Simulation summary

B2 TiRh in Pm3̄m, No. 221 by DFT (LDA) (remark: doubtful: it includes the strain energy of another functional's geometry) → energy relative to the P-6m2 structure -268.8 meV/atom